Computed values

Compound  System  Functional  Remark  Result
clean anatase TiO₂(101) surface  C atom (bonded to H and 2 C; one of 6 alike) of intact adsorbed MgCp2, coverage 0.86 per nm²  HSE06 ΔSCF on r2SCAN+rVV10 geometries  not checked against measurements; partly dissociated, with a bond stretched by over 18%  chemical shift of the C 1s binding energy against C with H, 2 C and Mg neighbours in magnesocene vapour -1.18 eV
4H-SiC  complex of substitutional vanadium on the Si site and substitutional B on the Si site, 4H polytype, charge 0, on the Si site with 4 C at 1.89 to 1.90 Å and the Si site with 4 C at 1.88 to 1.89 Å, atom: C with 1 B at 1.82 Å, 1 V at 1.90 Å and 2 Si at 1.90 Å, 1.8 Å from the defect  r2SCAN ΔSCF  such values missed their lab check  C 1s XPS chemical shift vs. the equivalent site in the defect-free crystal -0.16 eV; C 1s core-level shift with respect to the site-averaged pristine bulk value -0.19 eV; initial-state term of ΔEB(C 1s) (defective minus perfect crystal, same site) 0.23 eV; final-state relaxation contribution to the C 1s BE shift from the perfect-lattice value at the same site -0.39 eV
clean α-Al₂O₃(0001)  C atom (in C8H24N4Ta; bonded to 3 H and N; one of 8 alike) of reacted Ta(NMe2)5 (split into C8H24N4Ta (on Al and O) and C2H6N (on Al)), coverage 0.73 per nm²  PBEsol ΔSCF on r2SCAN+rVV10 geometries  not checked against measurements; other products may be lower  ΔEB(C 1s) relative to C bonded to 3 H and N in the free Ta(NMe2)5 molecule 0.22 eV
bare TiSi₂ (001) substrate (C54 phase)  C atom (bonded to 3 H and C; one of 4 alike) of intact adsorbed Si(OEt)4, coverage 0.64 per nm²  r2SCAN ΔSCF on r2SCAN+rVV10 geometries  not checked against measurements; the thin slab distorts; the surface is metastable, as it has a lower form  core-level C 1s binding-energy shift (relative to C bonded to 3 H and C in gaseous Si(OEt)4, after adding the adsorbate-free surface's work function) -1.46 eV; initial-state part of the C 1s shift (relative to C bonded to 3 H and C in gaseous Si(OEt)4, after adding the adsorbate-free surface's work function) 0.30 eV; final-state (screening) part of the C 1s shift (relative to C bonded to 3 H and C in gaseous Si(OEt)4, after adding the adsorbate-free surface's work function) -1.76 eV